Computed values

formula & symmetry & system & theory & Bader charge of Se (ground state) [e] & change in the Bader charge of Se (from the perfect crystal) [e] \\
\hline
zinc-blende ZnSe & F-43m & Ti on Zn's site, charge +2, atom: Se with 1 Ti at 2.42 Å and 3 Zn at 2.57 to 2.58 Å, 2.4 Å from the defect & r2SCAN meta-GGA & -0.86 & -0.06 \\
2H-WSe2 & P63/mmc & Cl on Se's site next to Ta on W's site, 2H polytype, at the measured lattice, charge 0, atom: Se with 2 W at 2.53 Å and 1 Ta at 2.56 Å, 2.6 Å from the defect & r2SCAN meta-GGA & -0.62 & -0.08 \\